| Crystal | System | Functional | Remark | Result |
|---|---|---|---|---|
| isolated P⁰–Tl⁰ atom pair | lowest-energy state found, zero impact parameter, as a function of c.m. collision energy | scalar-relativistic Hartree-Fock | not checked against measurements | turning-point distance for a collision energy of 300 eV 0.843 Å; turning-point distance for a collision energy of 1000 eV 0.600 Å; turning-point distance for a collision energy of 3000 eV 0.418 Å |
| isolated Cl⁰–Sr⁰ atom pair | lowest-energy state found, zero impact parameter, as a function of c.m. collision energy | scalar-relativistic CCSD(T) | not checked against measurements | turning-point distance for a collision energy of 1000 eV 0.537 Å; turning-point distance for a collision energy of 3000 eV 0.3624 Å |
| isolated Mg⁰–Nb⁰ atom pair | lowest-energy state found, zero impact parameter, as a function of c.m. collision energy | scalar-relativistic LDA | not checked against measurements | turning-point distance for a collision energy of 1 eV 2.035 Å; turning-point distance for a collision energy of 3 eV 1.857 Å; turning-point distance for a collision energy of 10 eV 1.568 Å; turning-point distance for a collision energy of 30 eV 1.285 Å; turning-point distance for a collision energy of 100 eV 0.986 Å; turning-point distance for a collision energy of 300 eV 0.717 Å |
| isolated Zn⁰–I⁰ atom pair | lowest-energy state found, zero impact parameter, as a function of c.m. collision energy | scalar-relativistic ωB97M-V | not checked against measurements | turning-point distance for a collision energy of 1000 eV 0.645 Å; turning-point distance for a collision energy of 3000 eV 0.4604 Å |
| isolated He⁰–Xe⁰ atom pair | lowest-energy state found, zero impact parameter, as a function of c.m. collision energy | scalar-relativistic Hartree-Fock | the same calculation in r2SCAN missed its lab check on noble gases' repulsion below 80 eV | turning-point distance for a collision energy of 1000 eV 0.2932 Å; turning-point distance for a collision energy of 3000 eV 0.1685 Å |
| isolated B⁰–Sb⁰ atom pair | lowest-energy state found, zero impact parameter, as a function of c.m. collision energy | scalar-relativistic PBE0 | not checked against measurements | turning-point distance for a collision energy of 1 eV 1.583 Å; turning-point distance for a collision energy of 3 eV 1.499 Å; turning-point distance for a collision energy of 10 eV 1.330 Å; turning-point distance for a collision energy of 30 eV 1.107 Å; turning-point distance for a collision energy of 100 eV 0.834 Å; turning-point distance for a collision energy of 300 eV 0.615 Å |
| an isolated pair of neutral Cr and Os atoms | lowest electronic state found, head-on collision, by centre-of-mass energy | scalar-relativistic ωB97M-V | not checked against measurements; lacks spin-orbit coupling, which matters here | turning-point distance for a collision energy of 1 eV 1.702 Å; turning-point distance for a collision energy of 3 eV 1.585 Å; turning-point distance for a collision energy of 10 eV 1.437 Å; turning-point distance for a collision energy of 30 eV 1.264 Å; turning-point distance for a collision energy of 100 eV 1.048 Å |
| isolated Cl⁰–Ti⁰ atom pair | lowest-energy state found, zero impact parameter, as a function of c.m. collision energy | scalar-relativistic PBE0 | not checked against measurements | turning-point distance for a collision energy of 1 eV 1.633 Å; turning-point distance for a collision energy of 3 eV 1.568 Å; turning-point distance for a collision energy of 10 eV 1.422 Å; turning-point distance for a collision energy of 30 eV 1.211 Å; turning-point distance for a collision energy of 100 eV 0.931 Å; turning-point distance for a collision energy of 300 eV 0.707 Å |
| an isolated pair of neutral Na and Ba atoms | lowest electronic state found, head-on collision, by centre-of-mass energy | scalar-relativistic ωB97M-V | not checked against measurements | turning-point distance for a collision energy of 1000 eV 0.526 Å; turning-point distance for a collision energy of 3000 eV 0.3518 Å |
| isolated neutral Os–Os atom pair | lowest-energy state found, zero impact parameter, as a function of c.m. collision energy | scalar-relativistic LDA | not checked against measurements; lacks spin-orbit coupling, which matters here | turning-point distance for a collision energy of 1 eV 1.658 Å; turning-point distance for a collision energy of 3 eV 1.625 Å; turning-point distance for a collision energy of 10 eV 1.539 Å; turning-point distance for a collision energy of 30 eV 1.404 Å; turning-point distance for a collision energy of 100 eV 1.201 Å |
| an isolated pair of neutral Rh and In atoms | lowest electronic state found, head-on collision, by centre-of-mass energy | scalar-relativistic ωB97M-V | not checked against measurements | turning-point distance for a collision energy of 1 eV 1.943 Å; turning-point distance for a collision energy of 3 eV 1.855 Å; turning-point distance for a collision energy of 10 eV 1.686 Å; turning-point distance for a collision energy of 30 eV 1.476 Å; turning-point distance for a collision energy of 100 eV 1.206 Å; turning-point distance for a collision energy of 300 eV 0.950 Å |
| isolated Li⁰–Hf⁰ atom pair | lowest-energy state found, zero impact parameter, as a function of c.m. collision energy | scalar-relativistic LDA | not checked against measurements; lacks spin-orbit coupling, which matters here | turning-point distance for a collision energy of 1 eV 1.776 Å; turning-point distance for a collision energy of 3 eV 1.525 Å; turning-point distance for a collision energy of 10 eV 1.242 Å; turning-point distance for a collision energy of 30 eV 0.999 Å; turning-point distance for a collision energy of 100 eV 0.737 Å |
| isolated Xe⁰–Au⁰ atom pair | lowest-energy state found, zero impact parameter, as a function of c.m. collision energy | scalar-relativistic LDA | not checked against measurements | turning-point distance for a collision energy of 1 eV 2.194 Å; turning-point distance for a collision energy of 3 eV 2.035 Å; turning-point distance for a collision energy of 10 eV 1.804 Å; turning-point distance for a collision energy of 30 eV 1.561 Å; turning-point distance for a collision energy of 100 eV 1.282 Å; turning-point distance for a collision energy of 300 eV 1.035 Å |
| isolated N⁰–Bi⁰ atom pair | lowest-energy state found, zero impact parameter, as a function of c.m. collision energy | scalar-relativistic MP2 | not checked against measurements | turning-point distance for a collision energy of 1000 eV 0.492 Å; turning-point distance for a collision energy of 3000 eV 0.3273 Å |
| isolated Mg⁰–Sn⁰ atom pair | lowest-energy state found, zero impact parameter, as a function of c.m. collision energy | scalar-relativistic r2SCAN | not checked against measurements | turning-point distance for a collision energy of 1 eV 2.068 Å; turning-point distance for a collision energy of 3 eV 1.901 Å; turning-point distance for a collision energy of 10 eV 1.614 Å; turning-point distance for a collision energy of 30 eV 1.306 Å; turning-point distance for a collision energy of 100 eV 1.010 Å; turning-point distance for a collision energy of 300 eV 0.770 Å |
| isolated H⁰–Sc⁰ atom pair | lowest-energy state found, zero impact parameter, as a function of c.m. collision energy | scalar-relativistic r2SCAN | not checked against measurements | turning-point distance for a collision energy of 1000 eV 0.1378 Å; turning-point distance for a collision energy of 3000 eV 0.0658 Å |
| an isolated pair of neutral Tc and Pt atoms | lowest electronic state found, head-on collision, by centre-of-mass energy | scalar-relativistic LDA | not checked against measurements; lacks spin-orbit coupling, which matters here | turning-point distance for a collision energy of 1 eV 1.729 Å; turning-point distance for a collision energy of 3 eV 1.679 Å; turning-point distance for a collision energy of 10 eV 1.561 Å; turning-point distance for a collision energy of 30 eV 1.396 Å; turning-point distance for a collision energy of 100 eV 1.175 Å |
| isolated Al⁰–Br⁰ atom pair | lowest-energy state found, zero impact parameter, as a function of c.m. collision energy | scalar-relativistic LDA | not checked against measurements | turning-point distance for a collision energy of 1 eV 1.642 Å; turning-point distance for a collision energy of 3 eV 1.584 Å; turning-point distance for a collision energy of 10 eV 1.447 Å; turning-point distance for a collision energy of 30 eV 1.242 Å; turning-point distance for a collision energy of 100 eV 0.949 Å; turning-point distance for a collision energy of 300 eV 0.707 Å |
| isolated Fe⁰–Hg⁰ atom pair | lowest-energy state found, zero impact parameter, as a function of c.m. collision energy | scalar-relativistic ωB97M-V | not checked against measurements | turning-point distance for a collision energy of 1 eV 2.256 Å; turning-point distance for a collision energy of 3 eV 1.998 Å; turning-point distance for a collision energy of 10 eV 1.707 Å; turning-point distance for a collision energy of 30 eV 1.434 Å; turning-point distance for a collision energy of 100 eV 1.129 Å; turning-point distance for a collision energy of 300 eV 0.880 Å |
| an isolated pair of neutral S and Bi atoms | lowest electronic state found, head-on collision, by centre-of-mass energy | scalar-relativistic MP2 | not checked against measurements | turning-point distance for a collision energy of 300 eV 0.864 Å; turning-point distance for a collision energy of 1000 eV 0.619 Å; turning-point distance for a collision energy of 3000 eV 0.4303 Å |
| isolated Cl⁰–Ga⁰ atom pair | lowest-energy state found, zero impact parameter, as a function of c.m. collision energy | scalar-relativistic MP2 | not checked against measurements | turning-point distance for a collision energy of 1 eV 1.589 Å; turning-point distance for a collision energy of 3 eV 1.532 Å; turning-point distance for a collision energy of 10 eV 1.401 Å; turning-point distance for a collision energy of 30 eV 1.209 Å; turning-point distance for a collision energy of 100 eV 0.940 Å; turning-point distance for a collision energy of 300 eV 0.709 Å |
| an isolated pair of neutral Li and Cd atoms | lowest electronic state found, head-on collision, by centre-of-mass energy | scalar-relativistic PBE0 | not checked against measurements | turning-point distance for a collision energy of 1 eV 2.030 Å; turning-point distance for a collision energy of 3 eV 1.707 Å; turning-point distance for a collision energy of 10 eV 1.316 Å; turning-point distance for a collision energy of 30 eV 1.017 Å; turning-point distance for a collision energy of 100 eV 0.740 Å; turning-point distance for a collision energy of 300 eV 0.513 Å |
| isolated He⁰–Rh⁰ atom pair | lowest-energy state found, zero impact parameter, as a function of c.m. collision energy | scalar-relativistic LDA | not checked against measurements | turning-point distance for a collision energy of 1 eV 1.353 Å; turning-point distance for a collision energy of 3 eV 1.228 Å; turning-point distance for a collision energy of 10 eV 1.041 Å; turning-point distance for a collision energy of 30 eV 0.843 Å; turning-point distance for a collision energy of 100 eV 0.619 Å; turning-point distance for a collision energy of 300 eV 0.4397 Å |
| an isolated pair of neutral Na and Kr atoms | lowest electronic state found, head-on collision, by centre-of-mass energy | scalar-relativistic MP2 | not checked against measurements | turning-point distance for a collision energy of 1 eV 2.260 Å; turning-point distance for a collision energy of 3 eV 1.938 Å; turning-point distance for a collision energy of 10 eV 1.601 Å; turning-point distance for a collision energy of 30 eV 1.279 Å; turning-point distance for a collision energy of 100 eV 0.929 Å; turning-point distance for a collision energy of 300 eV 0.693 Å |
| isolated He⁰–Ti⁰ atom pair | lowest-energy state found, zero impact parameter, as a function of c.m. collision energy | scalar-relativistic ωB97M-V | not checked against measurements | turning-point distance for a collision energy of 1000 eV 0.2101 Å; turning-point distance for a collision energy of 3000 eV 0.1082 Å |
| isolated Ne⁰–Ir⁰ atom pair | lowest-energy state found, zero impact parameter, as a function of c.m. collision energy | scalar-relativistic PBE0 | not checked against measurements; lacks spin-orbit coupling, which matters here | turning-point distance for a collision energy of 1 eV 2.066 Å; turning-point distance for a collision energy of 3 eV 1.750 Å; turning-point distance for a collision energy of 10 eV 1.456 Å; turning-point distance for a collision energy of 30 eV 1.218 Å; turning-point distance for a collision energy of 100 eV 0.961 Å |
| an isolated pair of neutral Ca and Sr atoms | lowest electronic state found, head-on collision, by centre-of-mass energy | scalar-relativistic MP2 | not checked against measurements | turning-point distance for a collision energy of 1 eV 3.128 Å; turning-point distance for a collision energy of 3 eV 2.571 Å; turning-point distance for a collision energy of 10 eV 1.849 Å; turning-point distance for a collision energy of 30 eV 1.456 Å; turning-point distance for a collision energy of 100 eV 1.097 Å; turning-point distance for a collision energy of 300 eV 0.819 Å |
| isolated B⁰–Mg⁰ atom pair | lowest-energy state found, zero impact parameter, as a function of c.m. collision energy | scalar-relativistic r2SCAN | not checked against measurements | turning-point distance for a collision energy of 1 eV 1.684 Å; turning-point distance for a collision energy of 3 eV 1.520 Å; turning-point distance for a collision energy of 10 eV 1.246 Å; turning-point distance for a collision energy of 30 eV 0.913 Å; turning-point distance for a collision energy of 100 eV 0.624 Å; turning-point distance for a collision energy of 300 eV 0.4292 Å |
| an isolated pair of neutral B and Cd atoms | lowest electronic state found, head-on collision, by centre-of-mass energy | scalar-relativistic ωB97M-V | not checked against measurements | turning-point distance for a collision energy of 1 eV 1.842 Å; turning-point distance for a collision energy of 3 eV 1.636 Å; turning-point distance for a collision energy of 10 eV 1.353 Å; turning-point distance for a collision energy of 30 eV 1.078 Å; turning-point distance for a collision energy of 100 eV 0.812 Å; turning-point distance for a collision energy of 300 eV 0.605 Å |
| isolated Be⁰–Fe⁰ atom pair | lowest-energy state found, zero impact parameter, as a function of c.m. collision energy | scalar-relativistic Hartree-Fock | not checked against measurements | turning-point distance for a collision energy of 3 eV 1.673 Å; turning-point distance for a collision energy of 10 eV 1.230 Å; turning-point distance for a collision energy of 30 eV 0.913 Å; turning-point distance for a collision energy of 100 eV 0.665 Å; turning-point distance for a collision energy of 300 eV 0.4647 Å; turning-point distance for a collision energy of 1000 eV 0.289 Å |
| an isolated pair of neutral B and Cr atoms | lowest electronic state found, head-on collision, by centre-of-mass energy | scalar-relativistic MP2 | not checked against measurements | turning-point distance for a collision energy of 1000 eV 0.3099 Å; turning-point distance for a collision energy of 3000 eV 0.1877 Å |
| isolated Mg⁰–Ir⁰ atom pair | lowest-energy state found, zero impact parameter, as a function of c.m. collision energy | scalar-relativistic CCSD(T) | not checked against measurements; lacks spin-orbit coupling, which matters here; less sure, as one determinant describes the pair poorly | turning-point distance for a collision energy of 1 eV 1.929 Å; turning-point distance for a collision energy of 3 eV 1.748 Å |